Computed values

GeSiS4 (I-4) was studied in r2SCAN+rVV10, where its acceptor ionisation energy in the hydrogen-like model equals 324.5 meV, its a_B* of a hydrogen-like acceptor equals 2.9 Å, its donor level depth E_C − E_D (hydrogenic model) equals 222.7 meV, its effective Bohr radius of a hydrogenic donor equals 4.2 Å and its static permittivity ε_s in the screened Coulomb potential of a point charge equals 7.8. InSbSe3 (Cmc21) was studied in r2SCAN+rVV10, where its acceptor ionisation energy in the hydrogen-like model equals 25.8 meV, its a_B* of a hydrogen-like acceptor equals 11.8 Å, its donor level depth E_C − E_D (hydrogenic model) equals 21.5 meV, its effective Bohr radius of a hydrogenic donor equals 14.0 Å and its static permittivity ε_s in the screened Coulomb potential of a point charge equals 24.2. orthorhombic BaSi2 (Pnma) was studied in r2SCAN, where its acceptor ionisation energy in the hydrogen-like model equals 29.2 meV, its a_B* of a hydrogen-like acceptor equals 14.2 Å, its donor level depth E_C − E_D (hydrogenic model) equals 27.6 meV, its effective Bohr radius of a hydrogenic donor equals 14.7 Å and its static permittivity ε_s in the screened Coulomb potential of a point charge equals 17.3. Within r2SCAN, Mg3ZnO4 (Pm-3m) is found to have an acceptor ionisation energy in the hydrogen-like model of 232.6 meV, an a_B* of a hydrogen-like acceptor of 2.6 Å, a donor level depth E_C − E_D (hydrogenic model) of 36.0 meV, an effective Bohr radius of a hydrogenic donor of 16.2 Å and a static permittivity ε_s in the screened Coulomb potential of a point charge of 12.2.